| Formula | Symmetry | Functional | Calculated bandgap [eV] | experiment |
|---|---|---|---|---|
| Ga5 In1 N4 | R3m | r²SCAN | 0.00 | - |
| Ag4 Cd1 Fe2 O8 Sn1 | C2/m | HSE | 2.07 | - |
| Al1 N1 O4 | Pcca | r2SCAN+rVV10 | 3.90 | - |
| As2 Ba3 Mn2 Te2 | I4/mmm | HSE | 1.53 | - |
| Sr2Ni2O5 | Pbam | r2SCAN+U | 0.00 | - |
| Fr5BiH2 | Cmmm | HSE | 0.62 | - |
| CaPd2O2(SeO4) | P21/m | r²SCAN | 0.70 | - |
| GeS2 | Fd-3m | HSE | 1.12 | GeS2 (amorphous, glass): optical gap = 3.2 eV (approximate) |